Relaxed structures from a DFT study of interstitial F at the Σ5 (310)[001] symmetric tilt grain boundary in L12 Al3Sc

They can include metastable forms and reference structures, such as a clean host or a free molecule. Learned potentials proposed many of the starting structures, and made any amorphous part.

A slab (132 Al, 1 F and 44 Sc atoms), relaxed in r2SCAN with the first 24 atoms held:
177
Lattice="8.1732 0 0 4.0866 12.923 0 0 0 42.1" pbc="T T F"
Al 3.065 2.261 19.645
Al 7.152 2.261 19.645
Al 3.065 8.894 19.55
Al 7.152 8.894 19.55
Sc 5.108 10.706 20.662
Sc 9.195 10.706 20.662
Al 7.152 12.741 20.888
Al 11.238 12.741 20.888
Sc 5.108 3.992 20.997
Sc 9.195 3.992 20.997
Al 3.065 6.126 21.046
Al 7.152 6.126 21.046
Al 3.065 8.679 22.084
Al 7.152 8.679 22.084
Al 3.065 2.187 22.296
Al 7.152 2.187 22.296
Al 5.108 6.667 22.637
Al 9.195 6.667 22.637
Al 1.022 0.276 22.675
Al 5.108 0.276 22.675
Al 3.065 4.716 23.289
Al 7.152 4.716 23.289
Sc 7.152 11.261 23.374
Sc 11.238 11.261 23.374
F 9.186 9.932 5.774
Al 5.138 6.916 6.419
Al 9.18 6.7 6.583
Sc 7.468 9.128 6.605
Sc 10.899 9.13 6.604
Al 7.124 2.519 6.957
Al 5.183 4.354 7.426
Al 9.113 4.243 7.452
Al 5.083 10.869 7.508
Al 3.119 6.376 8.127
Al 7.232 12.446 8.066
Al 11.167 12.548 8.07
Al 7.109 6.312 8.151
Sc 1.066 1.651 8.692
Sc 5.07 1.689 8.714
Al 5.102 8.31 8.736
Al 9.195 8.269 8.817
Al 3.066 3.676 9.211
Al 7.148 3.65 9.443
Al 7.192 10.061 9.386
Al 11.195 10.06 9.389
Al 9.198 11.946 9.959
Al 5.12 11.998 10.034
Sc 5.089 5.612 10.109
Sc 9.216 5.614 10.082
Al 3.069 1.003 10.638
Al 7.151 0.999 10.647
Al 3.069 7.545 10.747
Al 7.147 7.53 10.735
Al 1.036 2.971 11.315
Al 5.101 2.975 11.325
Sc 5.108 9.434 11.433
Sc 9.198 9.429 11.472
Al 3.062 4.905 12.003
Al 7.157 4.918 12.016
Al 7.155 11.371 11.989
Al 11.237 11.38 11.986
Sc 1.026 0.381 12.625
Sc 5.109 0.378 12.608
Al 9.197 6.843 12.692
Al 5.107 6.852 12.694
Al 3.066 2.322 13.276
Al 7.153 2.331 13.26
Al 3.071 8.789 13.352
Al 7.147 8.793 13.353
Sc 5.107 4.262 13.963
Sc 9.199 4.259 13.962
Al 5.114 10.736 13.966
Al 9.194 10.74 13.973
Al 3.066 6.203 14.615
Al 7.155 6.204 14.618
Al 7.153 12.664 14.577
Al 11.24 12.672 14.575
Al 1.024 1.683 15.216
Al 5.109 1.681 15.212
Sc 5.109 8.147 15.291
Sc 9.196 8.149 15.288
Al 3.065 3.632 15.899
Al 7.154 3.63 15.893
Al 7.151 10.089 15.929
Al 11.24 10.089 15.931
Sc 5.108 12.041 16.532
Sc 9.197 12.041 16.533
Al 5.109 5.567 16.603
Al 9.196 5.567 16.602
Al 3.065 1.032 17.152
Al 7.152 1.032 17.154
Al 3.065 7.461 17.226
Al 7.153 7.463 17.227
Sc 1.022 2.967 17.764
Sc 5.11 2.968 17.763
Al 5.11 9.494 17.877
Al 9.194 9.494 17.877
Al 7.152 11.412 18.508
Al 11.24 11.412 18.508
Al 3.066 4.865 18.62
Al 7.153 4.865 18.62
Al 1.022 0.453 19.178
Al 5.109 0.454 19.178
Sc 5.109 6.908 19.224
Sc 9.195 6.908 19.225
Al 1.021 2.923 23.929
Al 5.107 2.923 23.929
Al 5.109 9.308 23.864
Al 9.196 9.308 23.864
Sc 3.065 7.353 24.644
Sc 7.151 7.353 24.644
Al 3.064 0.915 24.686
Al 7.151 0.915 24.687
Al 5.108 5.429 25.287
Al 9.194 5.429 25.287
Al 5.109 11.903 25.281
Al 9.196 11.903 25.281
Al 7.152 9.945 25.919
Al 11.239 9.945 25.919
Sc 3.063 3.515 25.958
Sc 7.15 3.515 25.958
Al 1.021 1.564 26.587
Al 5.107 1.564 26.587
Al 5.109 8.012 26.576
Al 9.195 8.012 26.576
Al 3.064 6.079 27.248
Al 7.15 6.079 27.248
Sc 7.152 12.541 27.221
Sc 11.239 12.541 27.221
Al 5.107 4.146 27.903
Al 9.194 4.146 27.903
Al 5.108 10.597 27.869
Al 9.194 10.597 27.869
Al 3.064 2.208 28.544
Al 7.15 2.208 28.544
Sc 3.065 8.654 28.533
Sc 7.152 8.654 28.533
Al 1.022 0.276 29.169
Al 5.109 0.276 29.169
Al 5.108 6.726 29.18
Al 9.194 6.726 29.18
Al 7.152 11.25 29.812
Al 11.239 11.249 29.812
Sc 3.065 4.79 29.866
Sc 7.151 4.791 29.867
Al 1.022 2.849 30.499
Al 5.109 2.849 30.499
Al 5.108 9.301 30.47
Al 9.195 9.301 30.47
Sc 3.065 0.907 31.114
Sc 7.152 0.907 31.114
Al 3.064 7.376 31.181
Al 7.151 7.375 31.181
Al 5.109 11.906 31.743
Al 9.195 11.906 31.743
Al 5.108 5.421 31.834
Al 9.195 5.421 31.834
Sc 7.152 9.973 32.369
Sc 11.239 9.973 32.369
Al 3.064 3.471 32.478
Al 7.151 3.471 32.478
Al 1.022 1.52 33.117
Al 5.108 1.52 33.117
Al 5.107 8.034 33.09
Al 9.194 8.034 33.09
Sc 3.064 6.075 33.779
Sc 7.151 6.075 33.779
Al 7.152 12.476 33.857
Al 11.238 12.476 33.857
Al 5.108 4.101 34.297
Al 9.195 4.101 34.297
Al 5.11 10.724 34.255
Al 9.197 10.724 34.255
Sc 3.064 2.187 35.085
Sc 7.151 2.187 35.085
Al 1.02 0.212 35.593
Al 5.106 0.212 35.593

A slab (132 Al and 44 Sc atoms), relaxed in r2SCAN with the first 24 atoms held:
176
Lattice="8.1732 0 0 4.0866 12.923 0 0 0 42.1" pbc="T T F"
Al 3.065 2.261 19.645
Al 7.152 2.261 19.645
Al 3.065 8.894 19.55
Al 7.152 8.894 19.55
Sc 5.108 10.706 20.662
Sc 9.195 10.706 20.662
Al 7.152 12.741 20.888
Al 11.238 12.741 20.888
Sc 5.108 3.992 20.997
Sc 9.195 3.992 20.997
Al 3.065 6.126 21.046
Al 7.152 6.126 21.046
Al 3.065 8.679 22.084
Al 7.152 8.679 22.084
Al 3.065 2.187 22.296
Al 7.152 2.187 22.296
Al 5.108 6.667 22.637
Al 9.195 6.667 22.637
Al 1.022 0.276 22.675
Al 5.108 0.276 22.675
Al 3.065 4.716 23.289
Al 7.152 4.716 23.289
Sc 7.152 11.261 23.374
Sc 11.238 11.261 23.374
Al 5.119 6.766 6.493
Al 9.159 6.885 6.496
Sc 3.186 8.948 6.644
Sc 7.015 8.974 6.664
Al 7.135 2.536 6.955
Al 9.099 4.309 7.443
Al 5.164 4.287 7.453
Al 5.078 10.965 7.499
Al 7.145 6.296 8.127
Al 3.054 6.35 8.111
Al 7.251 12.438 8.053
Al 11.156 12.553 8.053
Sc 1.065 1.64 8.675
Sc 5.079 1.683 8.724
Al 9.196 8.367 8.74
Al 5.097 8.308 8.773
Al 3.052 3.67 9.205
Al 7.16 3.65 9.439
Al 7.163 10.068 9.393
Al 11.219 10.068 9.386
Al 9.201 11.94 9.965
Al 5.122 11.993 10.046
Sc 5.086 5.599 10.107
Sc 9.212 5.63 10.082
Al 3.07 0.999 10.633
Al 7.155 0.997 10.646
Al 7.15 7.537 10.718
Al 3.066 7.551 10.73
Al 1.036 2.973 11.305
Al 5.102 2.972 11.327
Sc 5.109 9.429 11.459
Sc 9.2 9.427 11.452
Al 3.061 4.907 12
Al 7.157 4.918 12.011
Al 7.16 11.368 11.991
Al 11.235 11.377 11.988
Sc 1.028 0.381 12.623
Sc 5.11 0.377 12.608
Al 5.107 6.846 12.693
Al 9.196 6.847 12.688
Al 3.068 2.323 13.271
Al 7.154 2.331 13.256
Al 3.068 8.788 13.353
Al 7.152 8.79 13.353
Sc 5.108 4.262 13.962
Sc 9.199 4.258 13.96
Al 5.115 10.735 13.972
Al 9.195 10.738 13.97
Al 3.066 6.202 14.613
Al 7.155 6.203 14.616
Al 7.156 12.664 14.576
Al 11.239 12.671 14.575
Al 1.024 1.683 15.215
Al 5.111 1.681 15.211
Sc 5.109 8.145 15.29
Sc 9.197 8.147 15.288
Al 3.065 3.631 15.897
Al 7.154 3.629 15.892
Al 7.153 10.087 15.929
Al 11.239 10.088 15.931
Sc 5.109 12.041 16.531
Sc 9.197 12.041 16.534
Al 5.109 5.567 16.603
Al 9.197 5.567 16.602
Al 3.066 1.032 17.151
Al 7.152 1.032 17.153
Al 3.065 7.46 17.226
Al 7.153 7.462 17.227
Sc 1.022 2.967 17.763
Sc 5.11 2.967 17.762
Al 5.11 9.494 17.877
Al 9.194 9.494 17.877
Al 7.153 11.412 18.508
Al 11.24 11.412 18.508
Al 3.066 4.865 18.619
Al 7.153 4.865 18.62
Al 1.022 0.454 19.178
Al 5.109 0.454 19.179
Sc 5.109 6.908 19.224
Sc 9.196 6.908 19.224
Al 1.021 2.923 23.929
Al 5.107 2.923 23.929
Al 5.109 9.308 23.864
Al 9.196 9.308 23.864
Sc 3.065 7.354 24.644
Sc 7.152 7.353 24.644
Al 3.064 0.915 24.686
Al 7.151 0.915 24.687
Al 5.108 5.429 25.287
Al 9.194 5.429 25.287
Al 5.109 11.903 25.281
Al 9.196 11.903 25.281
Al 7.152 9.945 25.919
Al 11.239 9.945 25.919
Sc 3.063 3.515 25.958
Sc 7.15 3.515 25.958
Al 1.021 1.564 26.587
Al 5.107 1.564 26.587
Al 5.109 8.012 26.576
Al 9.195 8.012 26.576
Al 3.064 6.079 27.248
Al 7.15 6.079 27.248
Sc 7.152 12.541 27.221
Sc 11.239 12.541 27.221
Al 5.107 4.146 27.903
Al 9.194 4.146 27.903
Al 5.108 10.597 27.869
Al 9.195 10.597 27.869
Al 3.064 2.208 28.544
Al 7.151 2.208 28.544
Sc 3.065 8.654 28.533
Sc 7.152 8.654 28.533
Al 1.022 0.277 29.169
Al 5.109 0.277 29.169
Al 5.108 6.727 29.18
Al 9.195 6.727 29.18
Al 7.152 11.25 29.812
Al 11.239 11.25 29.812
Sc 3.065 4.791 29.866
Sc 7.151 4.791 29.867
Al 1.022 2.849 30.499
Al 5.109 2.849 30.499
Al 5.108 9.301 30.47
Al 9.195 9.301 30.47
Sc 3.065 0.907 31.114
Sc 7.152 0.907 31.114
Al 3.065 7.376 31.181
Al 7.151 7.376 31.181
Al 5.109 11.906 31.744
Al 9.195 11.906 31.743
Al 5.108 5.422 31.834
Al 9.195 5.422 31.834
Sc 7.152 9.973 32.369
Sc 11.239 9.973 32.369
Al 3.064 3.471 32.478
Al 7.151 3.471 32.478
Al 1.022 1.52 33.117
Al 5.109 1.52 33.117
Al 5.107 8.034 33.09
Al 9.194 8.034 33.09
Sc 3.064 6.075 33.779
Sc 7.151 6.075 33.779
Al 7.152 12.476 33.857
Al 11.238 12.476 33.857
Al 5.108 4.102 34.297
Al 9.195 4.102 34.297
Al 5.11 10.725 34.255
Al 9.197 10.725 34.255
Sc 3.064 2.188 35.085
Sc 7.151 2.188 35.085
Al 1.02 0.212 35.593
Al 5.106 0.212 35.593
